DFT results

PBEsol gives Se substituting for Br in KHBr2 (I4/mcm) (1 in 16) (remark: doubtful: two programs disagree under PBEsol) a largest spin moment on one atom of 0.133 μB.

PBEsol gives the (001) surface of β-BiFeO3 (Pnma) (5.4 Å film) (remark: not the ground state) a largest spin moment on one atom of 3.078 μB.

mBEEF gives RbMgCrF6 (P312, No. 149) a largest spin moment on one atom of 2.906 μB.

r2SCAN+rVV10 predicts that Cr at the Al position (Cr_Al) (6-fold site) in theta-aluminum(III) oxide (1 in 12) (remark: doubtful: differences from other cells or methods may come from unequal k-meshes, smearings or other settings) has a largest spin moment on one atom of 2.556 μB.